Crystal & System & Theory & Remark & Result \\
\hline
amorphous InGaZnO4 (cooled at 3 K/ps) & In atom (bonded to 6 O; 2.75 Å from the defect) at interstitial H (charge +1; as a hydroxyl; nearest metals Zn at 2.6 Å, Ga at 2.6 Å, Zn at 2.7 Å, In at 2.8 Å and In at 3.2 Å) & HSE06 on r2SCAN geometries & such values missed their lab check, which had only other elements; a learned potential made the glass; includes a lasting rearrangement of the glass & ¹¹⁵In quadrupole coupling C_Q (eQV_zz/h) 221 MHz \\
amorphous In-Ga-Zn-O (In:Ga:Zn = 3:1:2) & In atom (bonded to 5 O and 1 H; to 5 O without the defect; 2.10 Å from the defect) at interstitial H (charge -1; as H on metal; nearest metals Zn at 1.6 Å, In at 2.1 Å, Zn at 2.6 Å, Zn at 2.7 Å and Zn at 3.1 Å) & LAK on r2SCAN geometries & such values missed their lab check, which had only other elements; a learned potential made the glass; usually not the lowest form at this charge & ¹¹⁵In quadrupole coupling C_Q (eQV_zz/h) -112 MHz \\
a-In₂O₃ & In atom (neighbours O at 2.06, 2.13, 2.13, 2.23 and 2.51 Å; H at 1.79 Å; nearest metal In at 3.16 Å; 1.79 Å from the defect) at interstitial H (charge -1; as H on metal; nearest metals In at 1.8 Å, In at 1.9 Å, In at 2.8 Å, In at 2.9 Å and In at 3.5 Å) & HSE06 on r2SCAN geometries & such values missed their lab check, which had only other elements; a learned potential made the glass; usually not the lowest form at this charge & ¹¹⁵In quadrupole coupling C_Q (eQV_zz/h) -194 MHz; EFG asymmetry parameter η 0.85 \\
amorphous In-Ga-Zn oxide (In:Ga:Zn = 10:1:1) & In atom (bonded to 5 O at 2.05 to 2.17 Å), defect-free, quenched sample 3 & r²SCAN & such values missed their lab check, which had only other elements; a learned potential made the glass & ¹¹⁵In quadrupole coupling C_Q (eQV_zz/h) 285 MHz; EFG asymmetry parameter η 0.42 \\